r2SCAN+rVV10 gives Ba$_{4}$ZrAs$_{4}$ in P4$_{2}$/nmc, no. 137 an effective mass of electrons of 0.76 m_0.

r2SCAN+rVV10 predicts that BaGa2PaBr8 in P2/m has a ΔH$_{f}$ of -1.4 eV per atom.

r2SCAN+rVV10 predicts that ammonium dithiocarbamate in Pca2$_{1}$, no. 29 has a B$_{0}$ of 16 GPa.

DFT (r2SCAN) gives CsHB2P2O9 in P21/c an electric field gradient V$_{zz}$ at Cs of -4.90 ×10²¹ V/m², an EFG asymmetry parameter η at the Cs site of 0.55, a magnitude of e²qQ/h at the Cs site of 0.406 MHz, a frequency of the uppermost Cs NQR line of 0.084 MHz, an electric field gradient V$_{zz}$ at H of 1.71 ×10²¹ V/m² and an EFG asymmetry parameter η at the H site of 0.19.